Simulation summary

Crystal & Space group & Functional & Formation energy [eV/atom] \\
\hline
trigonal NiZnAsBr & P$\bar{3}$m1 & r2SCAN+rVV10 & -0.39 \\